Simulation summary

Calculations on the NiAs-type VP(10-10) surface (10.9 Å slab) with DFT (LDA) (remark: doubtful) yield a vacuum work function of 5.04 eV.
Calculations on hcp Al with DFT-PBE yield a lattice parameter a of 2.841 Å, a unit-cell parameter c of 4.765 Å, a density ρ of 2.690 g/cc, a mean nearest-neighbor separation of 2.841 Å and a mean separation ⟨d⟩ between aluminum and its 12 closest neighbors of 2.867 Å. Measurements on Al (phase not stated) find a density of 2.7 g/cm³ (293 K, cubic).